Computed values

We ran r2SCAN+rVV10 on a Cl atom (bonded to 2 Zr of the surface) of reacted SOCl2 (split into ClOS (on O and Zr) and Cl (on Zr)) on bare (-111) surface of monoclinic ZrO2 (coverage = 0.75/nm2) (remark: other products may be lower) and found that its minimum adsorbate–substrate bond length d(Cl–Zr) is 2.66 angstrom, its longest adsorbate–surface Cl–Zr bond is 3.03 angstrom and its height above the topmost non-hydrogen atom of the adsorbate-free surface is 1.0 angstrom.